First-principles data

MgHgIn4S8 (F-43m, #216), biaxially strained by +1.5% in the (110) plane by GLLB-SC => hole effective mass mh* harmonically averaged over directions 1.131 m₀
Bi4O3Se3, 2D form by PBE => average nearest-neighbor distance 2.514 angstrom, thickness excluding van der Waals radii 6.699 angstrom, lattice parameter a 3.873 angstrom, b-axis lattice constant 6.860 angstrom, mean first-shell distance ⟨R⟩ for the O site 2.531 angstrom